Simulation summary

amorphous Ga-Zn oxide (Ga:Zn = 2:1), O atom (of a hydroxyl; neighbours Ga at 1.91 Å (which has 5 O), Zn at 1.93 Å (4 O); H at 0.984 Å; 0.98 Å from the defect) at interstitial H (charge +1; as a hydroxyl; nearest metals Ga at 2.4 Å, Ga at 2.5 Å, Zn at 2.5 Å, Ga at 2.6 Å and Ga at 3.4 Å), 1 eV broadening, energy scale calibrated to ZnO's measured peak | LAK with a full core hole on r2SCAN geometries (remark: not checked against measurements; a learned potential made the glass; includes a lasting rearrangement of the glass) | σ_peak (O K-edge absorption, 1st of 4 peaks): 1.26 Mb | σ_peak (O K-edge, 2nd of 4 peaks): 0.81 Mb | photoabsorption cross-section σ at the 3rd of 4 O K-edge peaks: 0.73 Mb | absolute height of the 4th of 4 oxygen K-edge XAS peaks: 0.46 Mb